With the RPA on formation and cohesion (on PBEsol's orbitals), we obtain for α-NaAsF6 a RPA cohesive energy of 3.43 eV atom⁻¹.
With the RPA on formation and cohesion (on PBEsol's orbitals), we obtain for Pd2SnSb (space group P-6m2) a RPA cohesive energy of 3.73 eV atom⁻¹.
Calculations on CoP2 (space group No. 14) with the RPA on formation and cohesion (on PBEsol's orbitals) yield a RPA cohesive energy of 4.20 eV atom⁻¹.
With the RPA on formation and cohesion (on PBEsol's orbitals), we obtain for Cu2MgSnS4 (space group No. 121) a RPA cohesive energy of 3.45 eV atom⁻¹.
Calculations on Li10N3Br (space group No. 187) with the RPA on formation and cohesion (on PBEsol's orbitals) yield a RPA cohesive energy of 2.78 eV atom⁻¹ and a RPA formation energy of -0.63 eV atom⁻¹.
Calculations on Li2SnN2 (space group No. 164) with the RPA on formation and cohesion (on PBEsol's orbitals) yield a RPA cohesive energy of 3.47 eV atom⁻¹.
Calculations on Na2LiSn (space group No. 216) with the RPA on formation and cohesion (on PBEsol's orbitals) yield a RPA cohesive energy of 1.86 eV atom⁻¹.
With the RPA on formation and cohesion (on PBEsol's orbitals), we obtain for NaBO2 (space group No. 167) a RPA cohesive energy of 5.28 eV atom⁻¹ and a RPA formation energy of -2.45 eV atom⁻¹. Measurements on it find a formation enthalpy of -977 kJ/mol (298 K).
Calculations on ordered Na0.5Li2.5BN2 (space group No. 4) with the RPA on formation and cohesion (on PBEsol's orbitals) yield a RPA cohesive energy of 4.05 eV atom⁻¹ and a RPA formation energy of -0.84 eV atom⁻¹.
With the RPA on formation and cohesion (on PBEsol's orbitals), we obtain for 1T-SiTe2 (space group P-3m1) a RPA cohesive energy of 2.84 eV atom⁻¹ and a RPA formation energy of 0.04 eV atom⁻¹.
With the RPA on formation and cohesion (on PBEsol's orbitals), we obtain for AuSb2 (space group Pa-3) a RPA cohesive energy of 2.92 eV atom⁻¹ and a RPA formation energy of -0.05 eV atom⁻¹. In experiments on it, the formation enthalpy is -0.0674 eV/atom (298 K).
With the RPA on formation and cohesion (on PBEsol's orbitals), we obtain for K2NaAs (space group No. 194) a RPA cohesive energy of 1.85 eV atom⁻¹ and a RPA formation energy of -0.48 eV atom⁻¹.
With the RPA on formation and cohesion (on PBEsol's orbitals), we obtain for BaInSn (space group No. 156) a RPA cohesive energy of 3.00 eV atom⁻¹.
With the RPA on formation and cohesion (on PBEsol's orbitals), we obtain for YBO3 (space group No. 62) a RPA cohesive energy of 6.67 eV atom⁻¹ and a RPA formation energy of -3.33 eV atom⁻¹.
Calculations on Li2ZnSn (space group No. 225) with the RPA on formation and cohesion (on PBEsol's orbitals) yield a RPA cohesive energy of 2.05 eV atom⁻¹.
With the RPA on formation and cohesion (on PBEsol's orbitals), we obtain for CaZnSi (space group P63/mmc) a RPA cohesive energy of 2.75 eV atom⁻¹ and a RPA formation energy of -0.44 eV atom⁻¹.